Simulation summary

crystal & symmetry & system & theory & remark & result \\
\hline
CGe5Si10 & P1 & - & PET-MAD-S 1.6 (machine-learned potential) & without LO-TO splitting & highest zone-center phonon 635 cm⁻¹ \\
Sn3P4 & P63/m & - & PET-MAD-S 1.6 (machine-learned potential) & - & shear modulus (Hill average) 18.20 GPa; Young's modulus (Hill average) 48.43 GPa; elastic constant C11 72.24 GPa; elastic constant C12 38.80 GPa; elastic constant C13 29.97 GPa; elastic constant C33 86.29 GPa \\
chalcopyrite MgSiAs2 & I-42d & - & MACE-MPA-0 (machine-learned potential) & - & elastic constant C44 37.74 GPa; Poisson's ratio (Hill average) 0.336; longitudinal speed of sound in a polycrystal 5.411 km/s; transverse speed of sound in a polycrystal 2.687 km/s; elastic Debye temperature 311.1 K \\
ordered In0.5Ga0.5P & R3m & at the lattice parameters of InGaAs2 & r2SCAN meta-GGA & - & mean distance to the nearest neighbour 2.495 Å; mean distance from the P site to its 4 nearest neighbours 2.554 Å \\
LiAgF2 & Cm & -0.8% uniaxial strain along [100] & PET-MAD-S 1.6 (machine-learned potential) & - & energy relative to the unstrained cell 0.133 meV/atom; uniaxial stress, positive in tension -0.452 GPa \\
Cs2HgSe & Fm-3m & - & PET-OMAD-S+D3(BJ) (machine-learned potential) & - & volume 34.7 Å³ per atom \\
AlN3Y2 & P-3m1 & P = 10 GPa & PET-OMat-S (machine-learned potential) & - & volume 12.0 Å³ per atom \\
MoNTi & F222 & - & DFT-LDA & doubtful: the average over energy may be far from the value at the Fermi level itself, and can even change the other way & density of states within about 0.4 eV of the Fermi level 0.627 states/eV per atom \\
CrO6W & P4/mmm & - & r2SCAN meta-GGA & - & density of states within about 0.2 eV of the Fermi level 0.372 states/eV per atom \\
Ag3Ba2LuO6 & P4/mmm & - & DFT (PBEsol) & doubtful & density of states within about 0.4 eV of the Fermi level 0.114 states/eV per atom \\
ruthenium monosilicide & Fm-3m & - & r2SCAN meta-GGA & - & volume 14.3 Å³ per atom \\
BeTe4Zn3 & P3m1 & - & PET-OMat-S (machine-learned potential) & - & volume 27.8 Å³ per atom \\
Ba3P & P63/mcm & - & AM05 & - & density of states within about 0.2 eV of the Fermi level 0.829 states/eV per atom \\
Ni3PdSi4 & Pm & +2.4% uniaxial deformation along [001] & GFN1-xTB (tight binding) & doubtful: it relaxed to a cell whose proportions differ from the given one's by over 8% & energy relative to the unstrained cell 1.586 meV/atom; uniaxial stress, positive in tension 1.379 GPa \\
AsIn3P2 & C222 & - & HSE06 hybrid DFT & - & calculated band gap 0.88 eV \\
Mg3S2Se & P3m1 & - & HSE06 hybrid DFT & - & calculated smallest direct gap 3.603 eV \\